* intermetallic SrPdZn3 [Cmcm, orthorhombic]: r²SCAN nearest neighbours (Pd–Zn) 2.54 Å, nearest neighbours (Sr–Pd) 3.27 Å
* Sr3CaAs2N [Immm, orthorhombic]: r²SCAN+rVV10 nearest neighbours (Ca–N) 2.37 Å, nearest neighbours (Sr–N) 2.41 Å, nearest neighbours (Sr–As) 3.16 Å
* rubidium lanthanum promethium selenide (Rb2LaPmSe4) [P2/m, monoclinic]: r²SCAN+rVV10 nearest neighbours (Pm–Se) 2.96 Å, nearest neighbours (La–Se) 3.01 Å, nearest neighbours (Rb–Se) 3.42 Å
* Sr2ZnAs2 [Ibam]: r²SCAN+rVV10 nearest neighbours (Zn–As) 2.55 Å, nearest neighbours (Sr–Zn) 3.11 Å
* C18H14BrNO2 [P-1, triclinic]: r²SCAN+rVV10 nearest neighbours (C–H) 1.08 Å, nearest neighbours (C–N) 1.30 Å, nearest neighbours (C–O) 1.32 Å, nearest neighbours (C–C) 1.35 Å, nearest neighbours (C–Br) 1.90 Å
* intermetallic NbIrZn2 [F-43m, cubic]: r²SCAN nearest neighbours (Ir–Zn) 2.68 Å, nearest neighbours (Nb–Ir) 2.68 Å, nearest neighbours (Nb–Zn) 2.68 Å
* intermetallic Mn3Ni12Ga [P4/mmm, tetragonal]: r²SCAN nearest neighbours (Ni–Ga) 2.49 Å, nearest neighbours (Ni–Ni) 2.49 Å, nearest neighbours (Mn–Ni) 2.51 Å
* intermetallic Ba6NiPt2 [C2/m, monoclinic]: r²SCAN+rVV10 nearest neighbours (Ba–Ni) 3.07 Å, nearest neighbours (Ba–Pt) 3.10 Å
* ZrFeCoGe2 [I-4m2]: r²SCAN nearest neighbours (Co–Ge) 2.38 Å, nearest neighbours (Fe–Ge) 2.38 Å, nearest neighbours (Zr–Ge) 2.92 Å
* SrAu2Al2 [I4/mmm]: r²SCAN nearest neighbours (Au–Al) 2.58 Å, nearest neighbours (Sr–Au) 3.40 Å
* FeGe(BO3)2 [P-1]: r²SCAN+U nearest neighbours (B–O) 1.37 Å, nearest neighbours (Ge–O) 1.89 Å, nearest neighbours (Fe–O) 2.15 Å
* intermetallic Y2CuAg [P4/mmm, tetragonal]: r²SCAN nearest neighbours (Y–Cu) 3.01 Å, nearest neighbours (Y–Ag) 3.13 Å
* K3AuSe2 [R-3c]: r²SCAN+rVV10 nearest neighbours (Au–Se) 2.43 Å, nearest neighbours (K–Se) 3.28 Å
* C2H10F10N2Np2 [C2/c]: r²SCAN+rVV10 nearest neighbours (N–H) 1.03 Å, nearest neighbours (H–C) 1.09 Å, nearest neighbours (H–F) 1.67 Å, nearest neighbours (Np–F) 2.21 Å
* thallium scandium plutonium bromide (TlScPuBr6) [P-31c, trigonal]: r²SCAN+U nearest neighbours (Sc–Br) 2.69 Å, nearest neighbours (Pu–Br) 2.99 Å, nearest neighbours (Tl–Br) 3.32 Å
* calcium mercury antimonide (Ca2HgSb) [Amm2, orthorhombic]: r²SCAN+rVV10 nearest neighbours (Hg–Sb) 3.06 Å, nearest neighbours (Ca–Hg) 3.09 Å